PET-OMat-S (machine-learned potential) run on tetragonal ZrRh8 (I4/mmm) (remark: without LO-TO splitting) finished: highest-frequency Γ mode without LO–TO splitting = 213 1/cm
HSE06 run on Cd2Hg3Se5 (R3m) finished: calculated smallest direct gap = 0.347 eV
r²SCAN run on orthorhombic CrFeB2 (Cmcm) finished: DOS near E_F (about ±0.4 eV) = 0.531 states/eV per atom, spin polarisation in the vicinity of the Fermi level = -18.36 %, maximum atom-resolved spin moment = 2.496 μB
LDA run on hexagonal UPtGa (P-62m) (remark: doubtful: it includes the strain energy of another functional's geometry) finished: formation energy = -0.49 eV atom⁻¹
SevenNet-l3i5 (machine-learned potential) run on Tl4O5Te (I4/m) finished: G_H = 9.27 GPa, VRH Young's modulus = 23.43 GPa, elastic stiffness c11 = 16.68 GPa, elastic stiffness c12 = 7.15 GPa, elastic stiffness c13 = 10.43 GPa, elastic stiffness c33 = 100.0 GPa
PBEsol run on hexagonal ordered Zr3Ge0.5Si0.5 (P-6m2) finished: DOS near E_F (about ±0.2 eV) = 0.710 states/eV per atom
HSE06 run on trigonal ordered Rb0.5K0.5PbBi (P3m1) (remark: doubtful) finished: average electron effective mass = 0.91 m0
rev-vdW-DF2 run on VSn3Se8 (P-3m1), -2.25% biaxial strain in the (0001) plane, other dimensions held finished: average nearest-neighbor distance = 2.664 Å, shortest center-to-vertex distance in the Sn coordination polyhedron = 2.700 Å, maximum first-shell bond length around tin = 2.701 Å
PBEsol run on PbSiO3 (Pm-3m) finished: formation energy = -1.95 eV atom⁻¹ [experiment: PbSiO3 (alamosite, P2/c): formation enthalpy = -1144.9 kJ/mol (298.15 K)]
HSE06 run on Co9AuSn2 (P-3m1) finished: magnetic moment = 1.28 μB/atom
PBEsol run on monoclinic Ag2SiTe3 (Cc) finished: volume = 29.3 Å³ per atom
PBEsol run on orthorhombic FeSc2Si2 (Immm) finished: θ_D from elastic constants = 595.8 K
rVV10 run on cubic MgPtSn (F-43m) finished: elastic stiffness c44 = 29.55 GPa, Voigt-Reuss-Hill Poisson ratio ν_VRH = 0.350, speed of sound (longitudinal, polycrystalline) = 3.794 km/s, isotropic aggregate V_S = 1.821 km/s, θ_D from elastic constants = 217.7 K
HSE06 run on monoclinic LiSc2OsO6 (P2_1/c), biaxial ε_∥ = +1%, (001) plane finished: magnetic moment = 0.30 μB/atom
PBEsol run on Heusler UNi2In, biaxial ε_∥ = +3.6%, (001) plane finished: frequency of the lowest Γ-point optical mode (negative values denote imaginary frequencies) = -64.96 1/cm
PBEsol run on triclinic Zn2Sn2BiAsSb2 (P1) finished: unit cell dimension a = 6.183 Å, lattice parameter b = 6.233 Å, lattice constant c = 7.633 Å, ρ_calc = 6.168 g/cm³, average nearest-neighbor distance = 2.578 Å, shortest center-to-vertex distance in the Sn coordination polyhedron = 2.663 Å
LDA run on Y4CoNi3Ga8 (Cm) finished: DOS near E_F (about ±0.4 eV) = 0.531 states/eV per atom
PBEsol run on trigonal Rh5Co (P-3m1), biaxial ε_∥ = +0.5%, (0001) plane finished: DOS near E_F (about ±0.2 eV) = 1.295 states/eV per atom, spin polarisation in the vicinity of the Fermi level = -7.19 %, maximum atom-resolved spin moment = 1.686 μB, E_MCA/V (easy axis positive) = 0.231 MJ/m³, M_orb for the most magnetic atomic species = 0.098 μB, E_strain = 1.145 meV/atom
HSE06 run on Mg2YSbO6 (R3), +1.2% shear strain between [0001] and [1-100] finished: average electron effective mass = 0.43 m0
HSE12s run on hexagonal ZnAl2B6 (P6/mmm), P6/mmm atomic arrangement with 50% mixed pairs finished: DOS near E_F (about ±0.4 eV) = 0.085 states/eV per atom
r²SCAN run on orthorhombic PbPd6Bi (Cmmm), Cmmm site ordering finished: formation energy = -0.28 eV atom⁻¹
r²SCAN run on MoSi2-type Cr2Al, +2% [100] uniaxial strain finished: calculated band gap E_g = 0.00 eV
r²SCAN run on trirutile zinc tantalate, biaxial ε_∥ = +1.5%, (100) plane finished: E_onset (α = 10 μm⁻¹) = 3.911 eV, reflectance at 589 nm = 16.66 %, 589 nm refractive index = 2.379, optical extinction coefficient at a wavelength of 589 nm = 0.000, 193 nm refractive index = 1.820
SG4 run on monoclinic NbP2 (niobium diphosphide) (C2/m) finished: calculated band gap E_g = 0.00 eV